DFT results

When BaCa6Bi2SiO6 in Cmcm is calculated with DFT (r2SCAN), the bulk modulus is 52 GPa.
When Y2O2Te in Amm2 is calculated with DFT (r2SCAN), the bulk modulus is 86 GPa.
We ran DFT (r2SCAN) on TaW3Mo16N10 in Imm2 and found that its bulk modulus is 311 GPa.
We ran DFT (r2SCAN) on Be3B2N4 in P63mc and found that its bulk modulus is 278 GPa.
We ran DFT-PBEsol on HfPd2Ag2 in Cmcm and found that its bulk modulus is 157 GPa.
When Cd3SnSF6 in R3m is calculated with DFT (r2SCAN), the bulk modulus is 93 GPa.
When NiMo2O7 in P-1 is calculated with r2SCAN+U+rVV10, the bulk modulus is 88 GPa.
When KNb13O33 in P1 is calculated with DFT (r2SCAN), the bulk modulus is 156 GPa.
When Ag4Ir4O13 in F-43m is calculated with DFT (r2SCAN), the bulk modulus is 158 GPa.
We ran DFT (r2SCAN) on Sr2(AsO4)Cl in Cmce and found that its bulk modulus is 61 GPa.
We ran r2SCAN+rVV10 on La4SnO4Cl2 in I4/mmm and found that its bulk modulus is 69 GPa.
When CaGe in Cmcm is calculated with DFT (r2SCAN), the bulk modulus is 52 GPa.